Computed values

Formula	Case	Method	Remark	Result
bare TiN(100) slab	reaction MoO2Cl2 → MoO2Cl* + Cl* at a full inhibitor layer of acetylacetone (enol) (bound by Hacac → C5H7O2* + ½ H2; 3.4 per nm²), slab cell with a surface area of 1.78 nm²	rev-vdW-DF2//r2SCAN+rVV10	not checked against measurements; the adsorbed precursor is ionized, so this holds only at about one per cell	Ea from the adsorbed state 1.47 eV
F-terminated Si(111) with one F per top-layer Si atom	etch step (*Si)3SiF + H2O(g) + H2O(g) → (*Si)3Si(OH) + HF(g) + H2O(g) (H2O replacing F, with a second H2O as the proton's relay), A = 1.15 nm² per surface cell	ωB97M-V//r2SCAN+rVV10 with a CCSD(T) cluster correction	r2SCAN+rVV10 missed its lab check on barriers	intrinsic activation energy (relative to the adsorbed reactant) 0.34 eV; energy of the transition state relative to the isolated reactants -0.26 eV; reverse barrier height referenced to the adsorbed products 0.28 eV; Ea,overall (largest rise from any state to a later one, incl. desorption) 0.85 eV
α-phase Al2O3(0001) surface after hydroxylation, with an areal density of bridging OH of 15.3 nm⁻²	reaction O-H* + SiH2Cl2 → O-SiH2Cl* + HCl (first ligand exchange), lateral cell area of 1.37 nm²	ωB97M-V//r2SCAN+rVV10	r2SCAN+rVV10 missed its lab check on barriers	activation barrier from the adsorbed state 0.41 eV; apparent activation energy (TS relative to the separated reactants) -0.14 eV; reverse barrier (from the adsorbed state) 0.24 eV; Ea,overall incl. desorption (largest energy increase from any state to a later one) 0.60 eV
α-cristobalite SiO2(101) with single silanols (one OH per surface Si) at 4.9 per nm²	reaction O-InMe2* + H2O + H2O → O-InMe(OH)* + CH4 + H2O (co-reactant's ligand exchange; following O-H* + InMe3 → O-InMe2* + CH4; the grafted In is bonded to one O and one OH of the surface), lateral cell area of 1.63 nm²	ωB97M-V//r2SCAN+rVV10	r2SCAN+rVV10 missed its lab check on barriers	activation barrier from the adsorbed state 1.37 eV; apparent activation energy (TS relative to the separated reactants) 0.11 eV; Eb,rev referenced to the adsorbed products 1.97 eV; Ea,overall incl. desorption (largest energy increase from any state to a later one) 1.37 eV
Si0.5Ge0.5(100)-(2×1) with its dimer atoms each bearing one Cl	etch step (*Ge)(*Si)SiCl2 → the surface without it + SiCl2(g) (SiCl2 leaving; once the site has reacted with 1 HCl), A = 1.22 nm² per surface cell	HSE06-D3(BJ)//r2SCAN+rVV10 with a ωB97M-V cluster correction	r2SCAN+rVV10 missed its lab check on barriers; a lower path may exist; includes the strain of a crowded layer; one random arrangement of the alloy; the saddle may be that of another motion	kinetic barrier 2.45 eV; Ea,overall (largest rise from any state to a later one, incl. desorption) 3.02 eV
NH2/OH/NH-terminated amorphous Si2N2O (1.7, 3.4 and 3.4 groups/nm², respectively)	reaction O-H* + SiHCl3 → O-SiHCl2* + HCl, slab cell with a surface area of 1.18 nm²	optB88-vdW//r2SCAN+rVV10	r2SCAN+rVV10 missed its lab check on barriers; includes a surface proton's move; its edge-sharing tetrahedra may be unusually reactive; one patch of a glass that a learned potential made; the slab has a lower form	Ea from the adsorbed state 0.32 eV
amorphous HfO2 surface bearing 6.7 OH groups per nm²	reaction C4H7O2* + H* → nPrCOOH at a full inhibitor layer of butanoic acid (bound by nPrCOOH + OH* → C4H7O2* + H2O; 5.0 per nm²), slab cell with a surface area of 1.19 nm²	r2SCAN+rVV10	this method missed its lab check on layers' densities and losses; one patch of a glass that a learned potential made	energy barrier to reaction 1.41 eV; reaction energy to the adsorbed products 1.40 eV; ΔEr (gaseous product desorbed) 2.61 eV; byproduct desorption energy, E_des 1.20 eV
Ge(110) surface covered with adsorbed hydrogen	reaction SiH2Cl2(g) + H* → SiH2Cl* + HCl(g) (exchange with a surface group; the two bonds swap partners) at a surface Ge atom, lateral cell area of 1.36 nm²	r2SCAN+rVV10	not checked against measurements	activation barrier from the adsorbed state 2.13 eV; apparent activation energy (TS relative to the separated reactants) 1.87 eV; Eb,rev referenced to the adsorbed products 1.45 eV; Ea,overall incl. desorption (largest energy increase from any state to a later one) 2.13 eV
bare MgO(100) slab	etch step NF3(g) → F (on 1 Mg) + NF2 (on 3 Mg and 1 O) (NF3 breaking its N-F bond), 1.41 nm² slab model	RPBE//r2SCAN+rVV10	not checked against measurements	energy barrier from the adsorbed reactants to the transition state 1.07 eV; E(TS) − E(separated reactants) 1.22 eV; reverse activation energy 1.37 eV; overall activation energy (maximum energy increase from any state to any subsequent state) 1.22 eV
β-Si3N4(0001) with 6.0 OH and 6.0 NH per nm², carrying the product of Ru(dmbd)(CO)3 → Ru(dmbd)(CO)2* + CO	reaction Ru(dmbd)(CO)2* + H2 → RuH(CO)2(dmbd·H)*, slab cell with a surface area of 1.50 nm²	optB88-vdW//r2SCAN+rVV10	not checked against measurements; a lower path may exist; the saddle may be that of another motion; the slab has a lower form	Ea from the adsorbed state 0.74 eV; apparent barrier (transition state vs. separated reactants) 0.63 eV
unpassivated Mo(110) surface	reaction HfCl4 → HfCl3* + Cl* (dissociative adsorption), lateral cell area of 1.12 nm²	r2SCAN+rVV10	this method missed its lab check on barriers	activation barrier from the adsorbed state 0.04 eV; apparent activation energy (TS relative to the separated reactants) -3.18 eV; reverse activation energy 0.00 eV
clean (111) facet of Pt	reaction MoOF4 → MoF4* + O*, slab cell with a surface area of 1.07 nm²	optB88-vdW//r2SCAN+rVV10	r2SCAN+rVV10 missed its lab check on barriers; its electronic state is in doubt	Ea from the adsorbed state 1.43 eV; apparent barrier (transition state vs. separated reactants) 0.90 eV